Crystal; Symmetry; Theory; Permittivity at 633 nm (ε1); Permittivity at 633 nm (ε2)
orthorhombic Al₅Ni₂Ba; Immm, no. 71; r2SCAN meta-GGA; -0.67; 14
MgNb5Ru6; Immm; r2SCAN meta-GGA; 12; 34
tetragonal Zn₄MnHf₅; P4/mmm, no. 123; r2SCAN meta-GGA; 7.5; 26
tetragonal AlPtMg₂Ba; P4/mmm, no. 123; r2SCAN meta-GGA; 7.2; 18
monoclinic Ir₂Nb₅Ta₅; C2/m, no. 12; r2SCAN meta-GGA; -8.5; 28
Ca2AuZn5; Cmcm; r2SCAN meta-GGA; -16; 15
orthorhombic AlIrBa; Pnma, no. 62; r2SCAN meta-GGA; -0.44; 19
Pd6AuZn; P4/mmm; r2SCAN meta-GGA; -10; 18
orthorhombic Zn₆Hf₅Mg; Immm, no. 71; r2SCAN meta-GGA; 3.8; 23
orthorhombic PdPt₂Si; Cmcm, no. 63; r2SCAN meta-GGA; -3.6; 18
Pd4Cu4Zn; I4/mmm; r2SCAN meta-GGA; -9.4; 17
tetragonal ScCeSb; I4/mmm, no. 139; r2SCAN+rVV10; 5.7; 7.9
YPd9Sn2; P4/mmm; r2SCAN meta-GGA; -3.7; 27
tetragonal PtPd₂Ru; P4mm, no. 99; r2SCAN meta-GGA; -26; 28
tetragonal Zn₂Pd₄TiMg; P4/mmm, no. 123; r2SCAN meta-GGA; 2.4; 22
Sr3Ag9Al2; Immm; r2SCAN meta-GGA; -14; 13
WRu5Si4; P4/mmm; r2SCAN meta-GGA; 11; 17
hexagonal AlZn₂Sr₄Si₅; P6̄m2, no. 187; r2SCAN meta-GGA; 4.7; 8.9
cubic AuCo₄Se₈; F4̄3m, no. 216; r2SCAN meta-GGA; 5.0; 13
rhombohedral ZrSrSb₂; R3m, no. 160; r2SCAN+rVV10; 5.2; 7.2
cubic InAgY₂; Fm3̄m, no. 225; r2SCAN meta-GGA; -0.45; 15
tetragonal GaIr₂BaP; I4mm, no. 107; r2SCAN meta-GGA; 2.2; 15
monoclinic Ni₇Zr₂; C2/m, no. 12; r2SCAN meta-GGA; -7.0; 25
tetragonal Cu₄Ta₅Si₄; I4/m, no. 87; r2SCAN meta-GGA; 2.6; 21
MgTiIrPt; I-4m2; r2SCAN meta-GGA; 4.7; 27
rhombohedral ZnRhBa₂; R3m, no. 160; r2SCAN+rVV10; 0.96; 12
tetragonal Ga₂ZnAuLa; I4̄m2, no. 119; r2SCAN meta-GGA; 3.2; 17
orthorhombic Ag₂RuLa₅; Pbam, no. 55; r2SCAN meta-GGA; -4.7; 19
tetragonal Ag₂Mg₆Sr; P4/mmm, no. 123; r2SCAN meta-GGA; -20; 13
Ti4AlC2Bi; P-6m2; r2SCAN meta-GGA; -0.53; 18
tetragonal Ga₂Cu₂La; I4/mmm, no. 139; r2SCAN meta-GGA; -10; 15
SrAu3Ga; P63/mmc; r2SCAN meta-GGA; -5.3; 15